Computed values

Formula & Case & Method & Remark & Adsorbate-induced vacuum level shift relative to the adsorbate-free surface [eV] \\
\hline
α-cristobalite-type SiO$_{2}$(101) with a surface NH$_{2}$ concentration of 4.9 × 10¹⁸ m⁻² & adsorbed product of the step N-H* + SiMe3(NMe2) → N-SiMe3* + HNMe2, coverage 0.61 per nm² & r²SCAN on r²SCAN+rVV10 geometries & one of several forms of this termination; the surface is metastable, as it has a lower form; the product may have lower forms & 0.17 \\
amorphous Al$_{2}$O$_{3}$ with 7.2 OH groups/nm² & intact adsorbed EtSH, coverage 0.90 per nm² & r²SCAN on r²SCAN+rVV10 geometries & one small patch, and a learned potential made the glass; the surface is metastable, as it has a lower form & -0.55 \\
Si(100)-(2×1), with one OH and one H on each dimer, and every OH on the same side of the row & intact adsorbed ZrCl4, coverage 0.85 per nm² & r²SCAN on r²SCAN+rVV10 geometries & - & 1.17 \\
aminated monoclinic HfO2(001), with 3.8 bridging NH2 and 3.8 bridging OH per nm² & reacted HBr (split into Br (on Hf) and H (on O)), coverage 0.95 per nm² & r²SCAN on r²SCAN+rVV10 geometries & the surface is metastable, as it has a lower form; other products may be lower & 0.62 \\